Sr2CdO3 (Immm) | PBEsol | bulk modulus K 104 GPa